With r2SCAN+rVV10, we obtain for Be+Ti co-substituted AlN in the zinc blende structure (cation site fractions: Be 25%, Ti 25%) (stress-free, one quasi-random Al24Be12Ti12N48 cell) an effective number of nearest neighbors of Al of 4.0, an average bond length of Al of 1.886 angstrom, an effective number of nearest neighbors of Ti of 4.0, an average bond length of Ti of 1.908 angstrom, an effective number of nearest neighbors of Be of 3.7 and an average bond length of Be of 1.804 angstrom.

With r2SCAN+rVV10, we obtain for polar orthorhombic (Pca21) HfO2 with Al on 6.25% of the cation sites and Ta on 6.25% of the cation sites (clamped to the polar phase's (001) plane at 0% biaxial strain, in its own lowest orientation, one quasi-random Hf28Al2Ta2O64 cell) an effective number of nearest neighbors of Al of 5.7, an average bond length of Al of 1.960 angstrom, an effective number of nearest neighbors of Hf of 6.6, an average bond length of Hf of 2.124 angstrom, an effective number of nearest neighbors of Ta of 6.6 and an average bond length of Ta of 2.037 angstrom.

With r2SCAN+rVV10, we obtain for (Zn, Ti) co-doped layered hexagonal AlN with 16.7% Zn and 16.7% Ti on the cation sites, layers held flat (clamped to the wurtzite phase's (0001) plane at +3% biaxial strain, one quasi-random Al32Zn8Ti8N48 cell) an effective number of nearest neighbors of Al of 4.1, an average bond length of Al of 1.901 angstrom, an effective number of nearest neighbors of Zn of 4.1, an average bond length of Zn of 2.012 angstrom, an effective number of nearest neighbors of Ti of 4.3 and an average bond length of Ti of 1.946 angstrom.